Formula; Theory; Remark; ΔE_ads from the free atom (negative = exothermic) [eV]
isolated Ag adatom on monolayer-H-covered diamond(111), one H bonded to each top C atom; rev-vdW-DF2; the same calculation in r2SCAN+rVV10 missed its lab check on metal adatoms; -0.292
Co monomer on Cu(100) with a quarter of the first-layer atoms replaced by Bi; r2SCAN+rVV10; "this method missed its lab check on metal adatoms; the adatom is metastable, as it's lower once it enters or rearranges the surface; the added element's arrangement is assumed"; -2.913
individual bismuth adatom on the surface of monolayer 1T-ZrS2; HSE06+D3(BJ)//r2SCAN+rVV10; the same calculation in r2SCAN+rVV10 missed its lab check on metal adatoms; -0.961
adsorbed Mo monomer on Ag(111) stretched biaxially by 3%; r2SCAN+rVV10; this method missed its lab check on metal adatoms; -1.940
individual B atom on the (110) surface of Al; RPBE; not checked against measurements; -5.167
one tantalum atom adsorbed on the bare (0001) face of β-phase Si3N4; rev-vdW-DF2; "the same calculation in r2SCAN+rVV10 missed its lab check on metal adatoms; the surface is metastable, as it has a lower form"; -8.706
individual Ag atom on the (111) surface of Rh; GGA-PBEsol; the same calculation in r2SCAN+rVV10 missed its lab check on metal adatoms; -2.789
single Cl adatom on uncoated RuAl(110); RPBE; not checked against measurements; -3.167
lone sodium adatom on monolayer WSe2; r2SCAN+rVV10; this method missed its lab check on metal adatoms; -0.768
single In atom adsorbed on the bare (-111) surface of monoclinic ZrO2; GGA-PBEsol; the same calculation in r2SCAN+rVV10 missed its lab check on metal adatoms; -1.467
individual Na atom on the (111) surface of Pd; GGA-PBEsol; the same calculation in r2SCAN+rVV10 missed its lab check on metal adatoms; -2.716
individual Sb atom on the (100) surface of Mo; GGA-PBEsol; not checked against measurements; -5.720
one Zn adatom on TiN(111) fully covered with NH at the bulk-continuation N sites; rev-vdW-DF2; "the same calculation in r2SCAN+rVV10 missed its lab check on metal adatoms; an idealized termination"; -0.167
isolated Al adatom on Ti(0001) under 1.5% biaxial compressive strain; GGA-PBEsol; "the same calculation in r2SCAN+rVV10 missed its lab check on metal adatoms; the program warned about an electronic state"; -3.991
single Ni adatom on uncoated TaC(100); rev-vdW-DF2; "the same calculation in r2SCAN+rVV10 missed its lab check on metal adatoms; the program warned about an electronic state"; -3.759
single V adatom, θ-TaN(0001) with full NH coverage in place of the next N; RPBE; "the same calculation in r2SCAN+rVV10 missed its lab check on metal adatoms; an idealized termination"; -3.585
individual Zr atom on the (110) surface of W; r2SCAN+rVV10; this method missed its lab check on metal adatoms; -6.361
individual sodium adatom on the surface of monolayer 1T-SnS2; r2SCAN+rVV10; "this method missed its lab check on metal adatoms; may depend on the cell and k-mesh"; -2.468
single Mg adatom on uncoated GaN(10-10); HSE06+D3(BJ)//r2SCAN+rVV10; "the same calculation in r2SCAN+rVV10 missed its lab check on metal adatoms; the adatom is metastable, as it's lower once it enters or rearranges the surface"; -1.762
a single Os adatom on Ru(0001); GGA-PBEsol; the same calculation in r2SCAN+rVV10 missed its lab check on metal adatoms; -7.297
a single W adatom on Pt(111) under 3% of biaxial compression; r2SCAN+rVV10; "this method missed its lab check on metal adatoms; the program warned about an electronic state"; -5.760
individual Na atom on the (100) surface of Ir; GGA-PBEsol; the same calculation in r2SCAN+rVV10 missed its lab check on metal adatoms; -3.052
individual Sb atom on the (0001) surface of Hf; RPBE; "not checked against measurements; the slab's magnetism may be an artefact"; -3.858
individual Mn atom on the (100) surface of Ni; RPBE; the same calculation in r2SCAN+rVV10 missed its lab check on metal adatoms; -3.126
a single Re adatom on monolayer 1T-HfS2; r2SCAN+rVV10; "this method missed its lab check on metal adatoms; may depend on the cell and k-mesh"; -3.832
a single Ir adatom on Zr(0001); r2SCAN+rVV10; "this method missed its lab check on metal adatoms; the adatom is metastable, as it's lower once it enters or rearranges the surface; the slab's magnetism may be an artefact"; -8.242
one Pd atom adsorbed on a monolayer of h-BN; GGA-PBEsol; the same calculation in r2SCAN+rVV10 missed its lab check on metal adatoms; -1.358
single Pt adatom on uncoated TiC(100); rev-vdW-DF2; the same calculation in r2SCAN+rVV10 missed its lab check on metal adatoms; -4.834
single Ag adatom on monolayer MoS2 under 1.5% of biaxial tension; r2SCAN+rVV10; this method missed its lab check on metal adatoms; -0.889
isolated Ti adatom on clean wurtzite ZnO(10-10); HSE06+D3(BJ)//r2SCAN+rVV10; "the same calculation in r2SCAN+rVV10 missed its lab check on metal adatoms; the adatom is metastable, as it's lower once it enters or rearranges the surface; the program warned about an electronic state"; -3.878
a single Pd adatom on bare α-Al2O3(0001); r2SCAN+rVV10; this method missed its lab check on metal adatoms; -1.839
individual Pt atom on the (0001) surface of Mg; r2SCAN+rVV10; "this method missed its lab check on metal adatoms; the adatom is metastable, as it's lower once it enters or rearranges the surface"; -5.821